* NaRuF6 (sodium ruthenium fluoride) in P312, no. 149: DFT-LDA E_form -2.2 eV per atom